Simulation summary

orthorhombic La3SbAs2 (space group Immm)
functional: WC
mean density of states in a window of roughly ±0.4 eV centred on EF: 0.201 states/eV per atom

cubic OsO2 (osmium dioxide) (space group Pa-3)
functional: HSE06
mean density of states in a window of roughly ±0.4 eV centred on EF: 0.300 states/eV per atom

tetragonal ordered LaCr2Si1.5Ge0.5C (space group I4mm)
functional: r²SCAN
mean density of states in a window of roughly ±0.4 eV centred on EF: 0.466 states/eV per atom
degree of spin polarisation around EF: 5.35 %
max. atomic spin moment ms: 1.748 Bohr magnetons

NbSe2 (space group C2/m)
functional: SCAN
mean density of states in a window of roughly ±0.4 eV centred on EF: 0.529 states/eV per atom

orthorhombic InSb (indium antimonide) (space group Cmcm), (010) biaxial strain, ε∥ = +3.6%, ε⊥ = 0
functional: r²SCAN+D3(BJ)
mean density of states in a window of roughly ±0.4 eV centred on EF: 0.413 states/eV per atom

orthorhombic Rh-Cu-In compound RhCu2In (space group Cmmm)
functional: HSE06
mean density of states in a window of roughly ±0.4 eV centred on EF: 0.192 states/eV per atom

TiRe3S5Te3 (space group P3m1)
functional: LDA
mean density of states in a window of roughly ±0.4 eV centred on EF: 0.754 states/eV per atom

tetragonal strontium ruthenium gallium arsenide (SrRu2GaAs) (space group I4mm)
functional: PBEsol
remark: doubtful: it relaxed to a cell whose proportions differ from the given one's by over 8%
mean density of states in a window of roughly ±0.4 eV centred on EF: 0.507 states/eV per atom
maximum phonon frequency at Γ (simulation cell): 284.7 cm^-1

orthorhombic Y2Mn2IrRuGe4 (space group C222)
functional: HSE06
mean density of states in a window of roughly ±0.4 eV centred on EF: 0.343 states/eV per atom
degree of spin polarisation around EF: 23.69 %
max. atomic spin moment ms: 3.956 Bohr magnetons
energy of mixing ΔE_mix (reference states: YMnRuGe2 and YMnIrGe2, both in space group I-4m2): 1.438 meV/atom

Hf3ZrTi2Au3Cu3 (space group Cmm2)
functional: HSE06
mean density of states in a window of roughly ±0.4 eV centred on EF: 0.424 states/eV per atom

GeSn2 (space group P3m1)
functional: SCAN+rVV10
mean density of states in a window of roughly ±0.4 eV centred on EF: 0.144 states/eV per atom

orthorhombic Hf-Nb-Pd compound HfNb5Pd2 (space group Immm)
functional: r²SCAN
mean density of states in a window of roughly ±0.4 eV centred on EF: 0.981 states/eV per atom
maximum phonon frequency at Γ (simulation cell): 223.6 cm^-1

orthorhombic tungsten titanium molybdenum selenide (W2TiMoSe8) (space group Pmm2), applied [010]–[100] shear of +0.75%
functional: rVV10
mean density of states in a window of roughly ±0.4 eV centred on EF: 0.376 states/eV per atom
E_strain: 0.041 meV/atom
τ: 0.083 GPa

CrPd2Ni3P3 (space group Amm2)
functional: r²SCAN
mean density of states in a window of roughly ±0.4 eV centred on EF: 0.405 states/eV per atom
degree of spin polarisation around EF: -10.56 %
maximum phonon frequency at Γ (simulation cell): 371.5 cm^-1
max. atomic spin moment ms: 2.440 Bohr magnetons
energy of mixing ΔE_mix (reference states: PdNiP and CrNiP, both in space group P-62m): -6.281 meV/atom

triclinic Cd2SnPbPSb3 (space group P1)
functional: r²SCAN
mean density of states in a window of roughly ±0.4 eV centred on EF: 0.101 states/eV per atom
maximum phonon frequency at Γ (simulation cell): 296.4 cm^-1
energy of mixing ΔE_mix (reference states: Cd2Sn2PSb3 and Cd2Pb2PSb3, both in space group C2): -0.154 meV/atom

monoclinic Ta4Ge3P (space group C2)
functional: LDA
mean density of states in a window of roughly ±0.4 eV centred on EF: 0.711 states/eV per atom

trigonal TiSn3S6Te2 (space group P3m1)
functional: r²SCAN+SOC
mean density of states in a window of roughly ±0.4 eV centred on EF: 0.247 states/eV per atom

monoclinic Sc-V-Pd compound Sc2VPd3 (space group P2/m)
functional: optB86b-vdW
mean density of states in a window of roughly ±0.4 eV centred on EF: 0.897 states/eV per atom
degree of spin polarisation around EF: 28.87 %
max. atomic spin moment ms: 2.194 Bohr magnetons

tetragonal ordered Mg0.75Hg0.25O (space group P4/nmm)
functional: r²SCAN
mean density of states in a window of roughly ±0.4 eV centred on EF: 0.036 states/eV per atom

tetragonal La-In-Ag-Zn compound La6InAgZn4 (space group I4/mmm), uniaxial strain ε = -2.4% along [001]
functional: r²SCAN
mean density of states in a window of roughly ±0.4 eV centred on EF: 0.912 states/eV per atom
E_strain: 1.438 meV/atom
uniaxial tensile stress (negative in compression): -0.775 GPa

tetragonal calcium cobalt silicide (CaCo2Si2) (space group I4/mmm)
functional: HSE06
mean density of states in a window of roughly ±0.4 eV centred on EF: 0.228 states/eV per atom

tetragonal tantalum nickel aluminum germanide (Ta2Ni4Al3Ge3) (space group I4/mmm)
functional: r²SCAN
mean density of states in a window of roughly ±0.4 eV centred on EF: 0.292 states/eV per atom

tetragonal magnesium yttrium scandium nitride (MgY2ScN) (space group P4/mmm)
functional: PBEsol
mean density of states in a window of roughly ±0.4 eV centred on EF: 0.739 states/eV per atom

orthorhombic CuPSe (space group Pnma)
functional: PBEsol+D3(BJ)
mean density of states in a window of roughly ±0.4 eV centred on EF: 0.208 states/eV per atom